Computed values

a learned potential, on a structure that the potential relaxed and DFT didn't gives Lu1 Te3 (P21, monoclinic) a volume by a learned potential, on a structure that it relaxed and DFT didn't of 32.61 Å³ per atom, a formation energy by a learned potential, on a structure that it relaxed and DFT didn't of -0.873 eV per atom and an energy above rivals by a learned potential, on a structure that it relaxed and DFT didn't of 117 meV per atom.

r²SCAN gives a (20-3) slab of Au2 Na2 Tb1 Te4 (C2/m, monoclinic) a work function of 4.69 eV.

r2SCAN+rVV10 gives P2 Pr3 (R-3m, rhombohedral) a formation energy of -1.39 eV per atom.

r²SCAN gives RbNi12CuZn9Sb2 (Pmm2) a formation energy of -0.21 eV per atom.

r2SCAN+rVV10 predicts that As1 Ba4 Br1 Te2 (Cmmm, orthorhombic) has a bulk modulus of 30 GPa.

r2SCAN+U predicts that Bi3 Cu1 O6 (P2/m, monoclinic) has a volume of 14.6 Å³ per atom.

r2SCAN+rVV10, without spin-orbit coupling, averaged at 300 K, over all directions gives La6WO12 (R-3) a mean hole mass of 5.46 mₑ.

r²SCAN predicts that Sc2Hf2GeSe8 (C2/m) has a formation energy of -1.47 eV per atom.

HSE gives AlSbO4 (P21212) a theoretical band gap of 4.03 eV.

r2SCANh gives Be7 Ge8 P16 Pb1 (P-4, tetragonal) a density of 3.84 g/cm³.

r²SCAN gives Al12 Ta1 Tb4 (Im-3m, cubic) a formation energy of -0.40 eV per atom.

r²SCAN gives a (001) slab of Ruddlesden-Popper Ca3Ti2O7 a surface energy of 1.14 J/m².